formula	space group	case	functional	result	lab value
Rh$_2$TaHf$_3$	P4/mmm, tetragonal	-	r2SCAN	lattice constant a 3.275 Å; lattice constant c 10.09 Å; density 14.15 g/cm³; mean distance to the nearest neighbour 2.837 Å; shortest distance between two atoms 2.784 Å	-
CeFe₂Ge₂	I4/mmm	-	PBEsol	lattice constant a 4.036 Å; lattice constant c 9.693 Å; density 8.351 g/cm³; mean distance to the nearest neighbour 2.475 Å; mean distance from Fe to its 4 nearest neighbours 2.310 Å	a = 4.07 Å (CeAl2Ga2 type)
G-phase Al$_{16}$Ni$_7$Ti$_6$	-	Si$_{Al}$ (12-fold site), 1 in every 16 substituted	r2SCAN	lattice constant a 11.70 Å; mean distance from the doped site to its 12 nearest neighbours 2.643 Å; change in volume per atom -0.944 %	-
Al$_4$In$_2$AsSb$_5$	P1, triclinic	Zn$_{In}$ (next to 1 As and 3 Sb), 1 in every 4 substituted	r2SCAN	lattice constant a 4.277 Å; lattice constant b 7.236 Å; lattice constant c 11.61 Å; mean distance from the doped site to its 4 nearest neighbours 2.628 Å; change in volume per atom -2.060 %	-